| Compound | Space group | Case | Method | Remark | Result |
|---|---|---|---|---|---|
| α-cristobalite SiO2(101) with a single-silanol density of 4.9 nm⁻² | - | band of the antisymmetric Si-O stretch of O bonded to two Si (one mode per cell) at the reacting site before the step O-SiMe3* + SiCl4 → O-SiCl3* + SiMe3Cl (earlier: SiMe3(NMe2) binds at O-H and loses NMe2 as HNMe2), simulation cell of 1.6 nm² | GGA-PBEsol | such values missed their lab check in r2SCAN+rVV10 | band position (harmonic approximation) 1056 cm^-1 |
| amorphous InGaZnO4 (cooled at 270 K/ps) | - | O atom (bonded to 3 In and 1 Zn; 2.56 Å from the defect) at an O vacancy with one H 3.6 Å away (charge -1; as H on metal; the missing O was bonded to 2 In and 1 Ga; the metals nearest to the vacant site are Zn at 1.5 Å, In at 1.9 Å, Zn at 2.1 Å, Zn at 2.6 Å and Ga at 3.0 Å) | LAK on r2SCAN geometries | such values missed their lab check; a learned potential made the glass; metals trap two of the electrons, and in HSE06 such forms are almost never as stable as charge +1; includes a lasting rearrangement of the glass | ¹⁷O quadrupole coupling constant (C_Q) 1.41 MHz |
| isolated slab with 6 metal-atom layers built from bulk ferroelectric Pca21 Hf0.5Zr0.5O2 in the (100) orientation | - | polar axis along c, Hf and Zr occupying alternate planes, 1×2 surface supercell, bare, 2 Ga dopant(s) on Hf sites + 1 O vacancy per 51 Å², dopants in the central layers of the film | LDA on r2SCAN+rVV10 geometries | not checked against measurements; the doped film is only metastable; its sign can depend on which middle layer the dopants took | vacuum-level step of the doped film minus that of the undoped film (each as the originally higher-level face minus the other) 0.64 eV |
| dimerized Si(100)-(2×1) with one terminal Si-H bond per dimer atom | - | etch step (*Si)2(*SiH)Si(OCH3) + HCl(g) → (*Si)2SiCl(OCH3) + *SiH2 (HCl breaking the Si-Si dimer bond), in-plane cell area of 1.18 nm² | RPBE//r2SCAN+rVV10 | not checked against measurements | energy of adsorption before reaction (negative = favourable) -0.05 eV; energy change on forming the product from the separated reactants -0.25 eV |
| wurtzite GaN | P63mc | Mn on Ga's site next to Sn on Ga's site, charge 0, spin 5/2, about C1 symmetry, nucleus: Ga with 4 N at 1.90 to 1.98 Å, 3.23 Å from the atom with the most spin, the higher in isotropic coupling's size of 2 such | PBEsol on HSE06 geometries | - | ⁶⁹Ga nuclear quadrupole coupling eQV_zz/h 15.7 MHz; Voronoi spin population of the atom 0.015 electrons |
| wurtzite AlN | P63mc | Li on Al's site next to S on N's site, charge -1, atom: Li with 3 N at 1.96 to 1.98 Å and 1 S at 2.18 Å, part of the defect | r2SCAN ΔSCF | such values missed their lab check, which had only other elements | Li 1s core-level shift with respect to Li_Al in the -2 charge state 0.51 eV; initial-state contribution to the Li 1s core-level shift relative to substitutional Li on the Al site in charge state -2 0.72 eV; final-state component of the Li 1s CLS (vs. Li_Al with q = -2) -0.21 eV |
| rutile GeO2 | - | missing O atom adjacent to a Ga-on-Ge substitution, lowest-energy structure taken separately for each charge | HSE | its two charges lie on unlike sites or axes; not checked against measurements | (+/−) level relative to the valence band maximum 3.00 eV; pressure derivative of the (+1/-1) level position above the valence-band maximum 0 meV/GPa; pressure coefficient of the (+1/-1) transition level relative to the conduction band, as depth below the CBM 53 meV/GPa |
| loss of one O atom from adsorbed MoO2I2 to the Mo(321) surface, leaving MoOI2* and O*, at an oxygen precoverage of 10.8 atoms per nm² | - | A = 1.11 nm² | r2SCAN+rVV10//rev-vdW-DF2 | the same calculation in rev-vdW-DF2 missed its lab check on clean surfaces' barriers; the barrier may be far too high, as the path may not begin at the reactant's lowest pose; the saddle has no imaginary mode on a rigid slab; the layer rearranges into a higher form than its reference, and a lower one may exist | transition-state level on the energy profile, with the gas-phase reactant as zero -2.77 eV; transition-state energy relative to that on the clean surface, both referenced to the gas phase 4.87 eV |
| elementary step Hf(HF)NF2* → HfNF2* + HF* on HfN(100) with mixed Hf/N termination | - | - | rev-vdW-DF2 | a reactant or product has no intact minimum | d(Hf–F) at the transition state for the bond being cleaved 3.40 Å; magnitude of the imaginary vibrational wavenumber at the saddle point, slab kept rigid 65 cm^-1; net adsorbate charge at the transition state from Bader analysis -1.18 e; ΔZPE‡ (forward) -0.01 eV |
| β-Ga2O3 | - | Cd-on-Ga substitution, lowest-energy structure taken separately for each charge | r²SCAN | not checked against measurements | defect relaxation volume for q = 0 9.8 Å3 |
| As vacancy near the interface of pseudomorphic In0.5Al0.5As on In0.5Ga0.5As(001) | - | distance into In0.5Ga0.5As from interface 2: 9.5 Å, first coordination shell of 2 Ga and 2 In | HSE | one site in one model | net magnetic moment (spin only) in charge state +1 0.00 μ_B; closest In–In distance across the vacancy at charge +1 3.05 Å |
| HCOOH* → COOH* + H* on Ru(10-15) precovered with 8.9 CO/nm² | - | A = 1.35 nm² | optB88-vdW//rev-vdW-DF2 | not checked against measurements; the layer rearranges into a higher form than its reference, and a lower one may exist; the search may have missed a lower arrangement of the layer | energy change of the surface reaction, each species adsorbed on its own -0.07 eV |
| bare θ-TaN(0001), ending in Ta | - | ordered monolayer of the phosphonic acid C6H7O3P (R-PO(OH)2 → RPO3H* + ½ H2, R = phenyl) | BEEF-vdW on rev-vdW-DF2 geometries | not checked against measurements; the uncoated surface has a lower, rebuilt form; a small difference, which magnifies errors; at one density or more, a packing with broken molecules is lower, so the layer may not last; at one density or more, not every molecule is bonded to the surface; at one density or more, a ring has leant over, and binds through its carbons; at one density or more, a proton has passed between the heads, so the equation gives their average form | ΔE_rxn per additional molecule for a coverage change from 3.84 to 4.48 nm⁻² (exothermic if negative) -2.8 eV |
| amorphous Si2N2O with 1.7 NH2, 3.4 OH and 3.4 NH per nm² | - | reaction NH2* + N2H4 → NHNH2* + NH3 (surface group's replacement), simulation cell of area 1.18 nm² | transition-state theory on HSE06-D3(BJ)//r2SCAN+rVV10 | not checked against measurements; its edge-sharing tetrahedra may be unusually reactive; one patch of a glass that a learned potential made | log10(r/s⁻¹) per free site from the gas at 1 Torr and 100 °C -7.3; log10(r/s⁻¹) per free site from the gas at 1 Torr and 200 °C -5.7; log10(r/s⁻¹) per free site from the gas at 1 Torr and 300 °C -4.6; log10(r/s⁻¹) per free site from the gas at 1 Torr and 400 °C -3.9; log10 surface reaction rate constant (s⁻¹, from the adsorbed state, 100 °C) -7.0; log10 surface reaction rate constant (s⁻¹, from the adsorbed state, 200 °C) -3.0 |
| C at the Σ3 (112)[1-10] symmetric tilt grain boundary in bcc W | - | one solute atom per 0.74 nm² | GGA-PBEsol | only its sign in r2SCAN was checked against measurements | ΔW_sep per solute atom (Rice-Wang), solute at the most stable site of either fracture surface, negative for embrittlement -0.30 eV |
| amorphous In-Ga-Zn oxide (In:Ga:Zn = 2:1:3) | - | O atom (of a hydroxyl; neighbours In at 2.12 Å (which has 4 O), In at 2.32 Å (5 O), In at 2.60 Å (6 O); H at 0.973 Å; 0.97 Å from the defect) at interstitial H (charge +1; as a hydroxyl; nearest metals In at 2.5 Å, In at 2.7 Å, In at 2.8 Å, Zn at 2.9 Å and Zn at 3.1 Å) | LAK with a full core hole on r2SCAN geometries | such values missed their lab check; a learned potential made the glass | O K-edge XAS onset shift vs. the same atom in the defect-free structure 2.28 eV; O K-edge absorption centroid shift relative to the same atom without the defect 0.89 eV |